First-principles data

When the reaction [C4H12NSi]* + Mo(PhEt)2 → [C4H12NSi]Mo(PhEt)* + PhEt (Mo(PhEt)2 = bis(ethylbenzene)molybdenum) at a full inhibitor layer of bis(dimethylamino)dimethylsilane (bound by SiMe2(NMe2)2 + H* → SiC4H12N* + C2H7N; 2.1 per nm²), less one molecule per cell, on amorphous SiO2 film surface with an areal OH density of 4.1/nm² (surface cell area 1.45 nm², p = 10 Pa) is calculated with transition-state theory on rev-vdW-DF2//r2SCAN+rVV10 (remark: not checked against measurements; a lower path may exist; from a constrained structure, not a true saddle; one patch of a glass that a learned potential made; the reference layer relaxed to a lower form; the slab has a lower form; with estimated vibrations), the log10 of the surface reaction rate constant relative to the adsorbed state, k in s⁻¹, T = 250 °C is -11.9. We ran LAK + a wind-force scattering model on the exchange of a host Si atom with a neighboring Si vacancy in niobium disilicide (NbSi2) in P6222 (jump vector (0.32, 0.63, 0) in fractional coordinates, jump length 2.64 Å) (remark: the same calculation in r2SCAN missed its lab check; the calculated sign isn't robust; its sign is often wrong in transition metals) and found that its wind effective charge–resistivity product K for current along the hop direction (negative if the atom is pushed with the electrons) is 17 μΩ cm. We ran RPBE-D3//r2SCAN+rVV10 on HfF4 adsorbed on amorphous Si3N4 with 4.3 NH2 and 4.3 NH per nm² (coverage 0.86 per nm², intact) (remark: not checked against measurements; one small patch, and a learned potential made the glass; the surface is metastable, as it has a lower form) and found that its E_ads (negative for stable adsorption) is -1.74 eV. When the surface reaction O2_ads → 2 O_ads at the Al/Sc-terminated (111) surface of Al3Sc is calculated with rev-vdW-DF2 (remark: it probably has a faster way to split), the O–O distance at the transition state (breaking bond) is 1.60 Å, the modulus of the imaginary harmonic frequency of the transition structure on a rigid slab is 287 cm⁻¹, the Q_ads^TS (Bader, net) is -1.73 e and the zero-point vibrational energy correction to the forward reaction barrier is -0.02 eV. We ran non-spin-polarized r2SCAN+rVV10//rev-vdW-DF2 in VASP on the elementary step CHOH* → COH* + H* on the RhAl(110) surface (remark: the same calculation in rev-vdW-DF2 missed its lab check; these minima needn't be the lowest) and found that its ΔE‡_fwd relative to the local minimum adjoining the TS on the reactant side is 0.498 eV and its reverse reaction barrier, E_b,rev, from the minimum reached by downhill relaxation from the TS to the product side is 0.882 eV. When the reaction BuPO3H2 → O2P(OH)Bu* + H* (by O-H scission; BuPO3H2 = butylphosphonic acid) on amorphous Al2O3 film surface with an areal OH density of 7.2/nm² (lateral cell area: 1.11 nm²) is calculated with r2SCAN+rVV10 (remark: not checked against measurements; one patch of a glass that a learned potential made; other bonds change too; the slab has a lower form), the energy of the adsorbed products relative to the separated reactants, with surface annealing is -2.26 eV. We ran r2SCAN meta-GGA on an In atom (bonded to 5 O; 2.95 Å from the defect) at an O vacancy holding one H (charge -1; as H on metal; the missing O was bonded to 3 In; nearest metals In at 2.1 Å, In at 2.1 Å, In at 2.2 Å, Ga at 3.3 Å and In at 3.3 Å) in amorphous 2:1:2 indium-gallium-zinc oxide (remark: not checked against measurements; a learned potential made the glass; metals trap two of the electrons, and in HSE06 such forms are almost never as stable as charge +1; without the cell's charged background, about 0.2 eV higher per unit of positive charge; with the core hole its sign may differ) and found that its initial-state In 1s core-level shift (CLS) from the mean In binding energy in the defect-free film is -0.14 eV and its initial-state contribution to the In 1s binding energy shift, referenced to the same atom with no defect present is -0.12 eV. When the etch step (*Si)GeH2Cl + HF(g) → *SiH + GeH2ClF(g) (HF breaking the last Ge-Si back bond) on Si(111) surface with each topmost Si atom bonded to one H atom (periodic slab with a lateral area of 1.15 nm²) is calculated with transition-state theory on rev-vdW-DF2//r2SCAN+rVV10 (remark: r2SCAN+rVV10 missed its lab check on barriers), the log₁₀[r(1 Torr, 25 °C)/s⁻¹] for reaction from the gas phase (r per free site) is -23.8, the log₁₀[r(1 Torr, 250 °C)/s⁻¹] for reaction from the gas phase (r per free site) is -12.3, the log₁₀[r(1 Torr, 600 °C)/s⁻¹] for reaction from the gas phase (r per free site) is -6.1, the log10 of the rate constant in s⁻¹ for reaction from the adsorbed state at 25 °C is -19.0, the log10 of the rate constant in s⁻¹ for reaction from the adsorbed state at 250 °C is -5.8 and the log10 of the rate constant in s⁻¹ for reaction from the adsorbed state at 600 °C is 1.3. When the Σ9 (110) twist grain boundary in fcc Ir is calculated with PBEsol + Landauer transport (remark: the same calculation in r2SCAN missed its lab check), the resistance–area product (RA) is 0.539 fΩ m², the average reflection probability R is 52.2 % and the G/A (Landauer) is 0.9700 ×10¹⁵ S/m². We ran RPBE on r2SCAN geometries on dissolved Ag in Ti in P63/mmc (remark: the same calculation in r2SCAN missed its lab check) and found that its equilibrium activation enthalpy of interstitial diffusion, with its most stable site as the zero of energy is 3.14 eV. We ran RPBE//r2SCAN+rVV10 on the reaction In* + 3 F* + 3 H(Me2amd)(g) → In vacancy + In(Me2amd)3(g) + 3 HF(g) (Me2amd = N,N'-dimethylacetamidinate) at a top In atom (originally bonded to 6 F) on (01-12) InF3 (lateral cell area of 1.17 nm²) (remark: r2SCAN+rVV10 missed its lab check on which materials etch) and found that its total reaction energy per atom removed is 3.54 eV. We ran r2SCAN with HSE06 band edges on Mg(i) in zincblende gallium arsenide in F-43m (atoms exchanged with reservoirs of the pure elements) (remark: a lower state may be missing; not checked against measurements) and found that its formation energy with the Fermi level at midgap is 1.26 eV and its most stable charge state with the Fermi level at midgap is 2 e. When (Sc, Nb) co-doped monoclinic ZrO2 (P21/c) with 6.25% Sc and 6.25% Nb on the cation sites (0 GPa, Zr28Sc2Nb2O64 quasirandom supercell, single configuration) is calculated with HSE06 hybrid DFT (remark: not checked against measurements), the pseudocubic short-axis length is 5.133 Å, the intermediate pseudocubic lattice parameter is 5.181 Å and the max(a_pc, b_pc, c_pc) is 5.311 Å. We ran transition-state theory on HSE06-D3(BJ)//r2SCAN+rVV10 on the ligand transfer F* + SiHCl(CH3)2 → Cl* + SiHF(CH3)2, which hands Cl to a top Al atom (originally bonded to 5 F) on α-AlF3(01-12), five-coordinated site (lateral cell area of 1.92 nm²) (remark: r2SCAN+rVV10 missed its lab check on barriers; the products lie above the transition state) and found that its log10 of the rate of passing over the activation barrier in s⁻¹ per available site, gas reactant at 1 Torr, 150 °C is 3.9, its log10 of the rate of passing over the activation barrier in s⁻¹ per available site, gas reactant at 1 Torr, 250 °C is 3.2, its log10 of the rate of passing over the activation barrier in s⁻¹ per available site, gas reactant at 1 Torr, 350 °C is 2.7, its log10 of the rate constant (s⁻¹) from the adsorbed state at 150 °C is 4.6, its log10 of the rate constant (s⁻¹) from the adsorbed state at 250 °C is 6.1 and its log10 of the rate constant (s⁻¹) from the adsorbed state at 350 °C is 7.0. When a slab model of the orthorhombic Pca21 HfO2 (010) surface (free-standing, 6 cation layers) (polar c axis, 1 × (3 O → 2 N) per 26 Å² cell on each surface) is calculated with HSE06 on r2SCAN+rVV10 geometries (remark: not checked against measurements), the surface energy per unit area (mean of both faces, relative to the crystal and free NH3 and H2O at 0 K) is 4.69 J m⁻², the E_form referenced to monoclinic P21/c bulk and free molecular NH3 and H2O at 0 K is 1356.6 meV per cation, the parent-crystal ΔE vs. bulk monoclinic (P21/c) is 72.4 meV per cation, the energy to replace 3 O of the bare film with 2 N, using NH3 and producing H2O (negative if favored) is 4.537 eV, the vacuum-level difference ΔE_vac between the two sides (absolute value) is 0.00 eV and the ΔIP vs. bare film (bulk VBM reference, mean of both surfaces) is -0.31 eV. When a pair of neutral Cr and Zr atoms in vacuum (lowest electronic state found, head-on collision, vs. center-of-mass energy) is calculated with scalar-relativistic PBE0 (remark: not checked against measurements), the r_min(E = 1 eV) is 1.676 Å, the r_min(E = 3 eV) is 1.574 Å, the r_min(E = 10 eV) is 1.413 Å, the r_min(E = 30 eV) is 1.227 Å, the r_min(E = 100 eV) is 1.001 Å and the r_min(E = 300 eV) is 0.799 Å. We ran DFT (PBEsol) on a single adatom of Co on the Ru(0001) substrate capped with one pseudomorphic Au layer (remark: not checked against measurements; the added element's arrangement is assumed) and found that its adatom migration barrier for hopping in the most favorable direction is 0.101 eV. We ran r2SCAN+rVV10 on a rutile TiO2/ZrO2 (001) superlattice ((m, n) = (2, 1) cation layers, stress σ = 0, space group C2/c) (remark: not checked against measurements; the rutile cell can't hold a distortion that may lower it; its symmetry isn't settled) and found that its O weight at the valence band maximum (VBM) is 0.99 and its fractional contribution of titanium to the conduction band edge is 0.94. We ran r2SCAN-D4//ωB97X-D3(BJ) on dissociative ionization of gaseous CF2 into CF + F⁺ + 2 e⁻ by electron impact and found that its thermochemical threshold at 0 K is 22.81 eV. We ran LC-ωPBE-D3(BJ)/SMD//B3LYP-D4 on the oxidative attack of H2O2 on the In–Sb bond of the In(OH)2(H2O)–SbH2 cluster model of InSb in water (multistep oxidation in 1 M etchant with 3 extra explicit solvent waters) (remark: this method missed its lab check; includes the metal's uptake of water; the metal may hold too few waters) and found that its ΔG(separated reactants → reactant complex) at 25 °C is -4.0 kJ mol⁻¹, its Gibbs energy change at 25 °C on going from the separated reactants to transition state 1 (In-O formation accompanied by 2 H transfers) is 21.6 kJ mol⁻¹, its free energy at 25 °C of the intermediate with the bond unbroken and a new non-aqua ligand on the metal centre, relative to the isolated reactants is -1.7 kJ mol⁻¹, its free energy of the second transition state (formation of the Sb-O bond, cleavage of the In-Sb and O-O bonds and hydrogen transfer) with respect to the isolated reactants at 25 °C is 139.9 kJ mol⁻¹ and its ΔG(separated reactants → product complex) at 25 °C is -295.9 kJ mol⁻¹. We ran ωB97M-V//ωB97X-D3(BJ) on vapor-phase Au(PF3) splitting into one gold atom and PF3 (remark: not checked against measurements) and found that its bond dissociation energy at 0 K is 0.62 eV. When the reaction CH2CO* → CHCO* + H* on Mo(110) is calculated with harmonic transition-state theory on RPBE//rev-vdW-DF2, the log10(k_1/s⁻¹), forward step, T = 200 °C is 8.9, the log10(k_1/s⁻¹), forward step, T = 300 °C is 9.6, the log10(k_1/s⁻¹), forward step, T = 400 °C is 10.2, the common logarithm of the rate constant of the back reaction in s⁻¹ per site, at 300 °C and unit coverages is 3.2 and the log10 of the reactive sticking probability at 300 °C is 0.0. When N_O in a-In2O3 (site: O, original coordination: 4 In (2.12, 2.12, 2.18, 2.25 Å)) is calculated with HSE06 (relaxed in HSE06) (remark: a learned potential made the glass; not checked against measurements, and a related check on crystals missed; the RPA puts such levels lower in energy; one site in one model), the E_CBM - E(+1/-1) is 0.67 eV. When H_i in a-In-Ga-O (In:Ga = 1:5) (-1 charge state, H–Ga and H–In bond lengths 1.59 and 2.34 Å, shortest H···O distance 2.57 Å) is calculated with r2SCAN meta-GGA (remark: a learned potential made the glass; this method's wavenumbers just missed their lab check), the frequency of the highest harmonic H mode is 1827 cm⁻¹ and the q_Bader(H) is -0.44 e. When an O atom (bonded to 1 In, 1 Ga and 1 Zn; 2.90 Å from the defect) at an O vacancy (charge 0; the missing O was bonded to 2 In and 2 Ga; nearest metals In at 2.1 Å, In at 2.1 Å, Ga at 2.1 Å, Ga at 2.4 Å and In at 3.5 Å) in amorphous 3:2:1 indium-gallium-zinc oxide is calculated with r2SCAN meta-GGA (remark: not checked against measurements; a learned potential made the glass; with the core hole its sign may differ), the initial-state O 1s core-level shift (CLS) from the mean O binding energy in the defect-free film is -0.18 eV and the initial-state contribution to the O 1s binding energy shift, referenced to the same atom with no defect present is 0.07 eV. When the band of the symmetric Hf-Cl stretch of Cl bonded to Hf (one mode per cell) at the reacting site after the step HfCl4 → HfCl3* + Cl* on bare Al(111) surface (lateral cell size 1.1 nm²) is calculated with r2SCAN+rVV10 (remark: not checked against measurements; the product may have lower forms), the absolute IR intensity A per cell (E-field perpendicular to the surface) is 15 km/mol. We ran DD-r2SCAN on a C(O)-V(O) pair in monoclinic zirconia (ground-state configuration in each charge state) (remark: not checked against measurements) and found that its relaxation volume of the defect with charge 0 is 6.2 Å3, its dE_f/dε for biaxial strain in the (001) plane, tension positive, q = 0 is -42 meV/% and its dE_f/dε (uniaxial stress ∥ [100], tensile ε > 0, q = 0) is -47 meV/%. We ran detailed balance with unit sticking on r2SCAN+rVV10//rev-vdW-DF2 on CH3CCH* on the N-terminated ε-TaN(10-11) surface (remark: the same calculation in rev-vdW-DF2 missed its lab check on binding energies) and found that its log10 k_des (s⁻¹) at 200 °C is -23.0, its log10 k_des (s⁻¹) at 300 °C is -15.9 and its log10 k_des (s⁻¹) at 400 °C is -10.9. When the dissociation of adsorbed CH3N(CH3)CH2C(CH3)O into adsorbed CH3CCH2N(CH3)CH3 and O on the Al/Ni-terminated NiAl(110) surface is calculated with optB88-vdW//rev-vdW-DF2 (remark: not checked against measurements), the ΔE_r (each adsorbed species calculated separately) is -0.25 eV. We ran HISS on model 2 of the a-SiO2/a-InGaZnO4 interface with a nearby O vacancy and added N (at a depth of 2.3 Å in amorphous InGaZnO4 from interface 1) (remark: one site in one model; the defect moves or rebonds away from this site; an unsure charge correction; a lower structure may be missing; not checked against measurements) and found that its detachment energy of nitrogen as a free atom when the Fermi level lies at the conduction band edge of amorphous InGaZnO4 is 4.54 eV. We ran HSE06-D3(BJ)//r2SCAN+rVV10 on the reaction Zr(CH3)4* → Zr(CH3)4(g) at the added Zr atom (originally bonded to 6 F) on β-ZrF4(100) carrying one extra ZrF4 formula unit (lateral cell area of 1.54 nm²) (remark: not checked against measurements) and found that its etch product desorption energy is 1.32 eV. We ran non-spin-polarized r2SCAN+rVV10//rev-vdW-DF2 on the reaction RuH(PF3)2* → Ru(PF3)2* + H* on CsCl-type RuSi(110) (remark: the same calculation in rev-vdW-DF2 missed its lab check; these minima needn't be the lowest) and found that its ΔE‡_fwd relative to the local minimum adjoining the TS on the reactant side is 0.664 eV and its reverse reaction barrier, E_b,rev, from the minimum reached by downhill relaxation from the TS to the product side is 0.019 eV.